{"formula": "Fe3Pt4Ga", "sg": "Pmmm", "xc": "DFT (r2SCAN)", "ρ × λ (worst axis) [×10⁻¹⁶ Ω m²]": 25.6, "spin polarization of the current [%]": 57}
{"formula": "Zr2Rh3Cu", "sg": "P-3m1", "xc": "DFT (r2SCAN)", "ρ × λ (worst axis) [×10⁻¹⁶ Ω m²]": 22.2}
{"formula": "Sc3Ag2Sn", "sg": "Cmmm", "xc": "DFT (r2SCAN)", "ρ × λ (worst axis) [×10⁻¹⁶ Ω m²]": 13.9}
{"formula": "Sc2Ga2Al", "sg": "Fdd2, No. 43", "xc": "DFT (r2SCAN)", "ρ × λ (worst axis) [×10⁻¹⁶ Ω m²]": 29.4}
{"formula": "La2NiGe2", "sg": "C2/m, No. 12", "xc": "DFT (r2SCAN)", "ρ × λ (worst axis) [×10⁻¹⁶ Ω m²]": 36.7, "spin polarization of the current [%]": 3}
{"formula": "WMoBe4", "sg": "P-3m1, No. 164", "xc": "DFT (r2SCAN)", "ρ × λ (worst axis) [×10⁻¹⁶ Ω m²]": 20.5}
{"formula": "La2Pd3Al4Si", "sg": "P-4m2, No. 115", "xc": "DFT (r2SCAN)", "ρ × λ (worst axis) [×10⁻¹⁶ Ω m²]": 45.5}
{"formula": "Sc2HfGa", "sg": "P4/mmm, No. 123", "xc": "DFT (r2SCAN)", "ρ × λ (worst axis) [×10⁻¹⁶ Ω m²]": 23.1}
{"formula": "Mg4Pd2CuAg", "sg": "R-3m", "xc": "DFT (r2SCAN)", "ρ × λ (worst axis) [×10⁻¹⁶ Ω m²]": 9.06}
{"formula": "Sc3Au2Zn", "sg": "P-3m1, No. 164", "xc": "DFT (r2SCAN)", "ρ × λ (worst axis) [×10⁻¹⁶ Ω m²]": 20.4}
{"formula": "Mg4CuGa", "sg": "C2/c, No. 15", "xc": "DFT (r2SCAN)", "ρ × λ (worst axis) [×10⁻¹⁶ Ω m²]": 16.0}
{"formula": "CrRuIr4", "sg": "C2/m, No. 12", "xc": "DFT (r2SCAN)", "ρ × λ (worst axis) [×10⁻¹⁶ Ω m²]": 10.3}
{"formula": "Ba2AgAu3In4", "sg": "P-4m2, No. 115", "xc": "DFT (r2SCAN)", "ρ × λ (worst axis) [×10⁻¹⁶ Ω m²]": 30.0}
{"formula": "Ti6Sn2N", "sg": "P-3m1", "xc": "DFT (r2SCAN)", "ρ × λ (worst axis) [×10⁻¹⁶ Ω m²]": 47.9}
{"formula": "LaScPt2Si2", "sg": "P-3m1, No. 164", "xc": "DFT (r2SCAN)", "ρ × λ (worst axis) [×10⁻¹⁶ Ω m²]": 19.6}
{"formula": "Sr2Rh3Sn4", "sg": "Fmmm, No. 69", "xc": "DFT (r2SCAN)", "ρ × λ (worst axis) [×10⁻¹⁶ Ω m²]": 30.2}
{"formula": "ZrNiZn11", "sg": "C2/m, No. 12", "xc": "DFT (r2SCAN)", "ρ × λ (worst axis) [×10⁻¹⁶ Ω m²]": 18.9}
{"formula": "MgTa2Rh3", "sg": "P4/mmm, No. 123", "xc": "DFT (r2SCAN)", "ρ × λ (worst axis) [×10⁻¹⁶ Ω m²]": 16.2}
{"formula": "delta-Pd2Al3", "sg": "P-3m1, No. 164", "xc": "DFT (r2SCAN)", "ρ × λ (worst axis) [×10⁻¹⁶ Ω m²]": 19.9}
{"formula": "Sr6ZnAl2", "sg": "Immm, No. 71", "xc": "DFT (r2SCAN)", "ρ × λ (worst axis) [×10⁻¹⁶ Ω m²]": 79.3, "spin polarization of the current [%]": -15}
{"formula": "Y3NiPd2In3", "sg": "P-62m", "xc": "DFT (r2SCAN)", "ρ × λ (worst axis) [×10⁻¹⁶ Ω m²]": 20.3}
{"formula": "Sc2GeTe", "sg": "R3m, No. 160", "xc": "DFT (r2SCAN)", "ρ × λ (worst axis) [×10⁻¹⁶ Ω m²]": 81.2}
{"formula": "Pt3Cd", "sg": "Cmmm", "xc": "DFT (r2SCAN)", "ρ × λ (worst axis) [×10⁻¹⁶ Ω m²]": 9.22}
{"formula": "Ba3Ag2Zn2", "sg": "Immm, No. 71", "xc": "DFT (r2SCAN)", "ρ × λ (worst axis) [×10⁻¹⁶ Ω m²]": 27.0}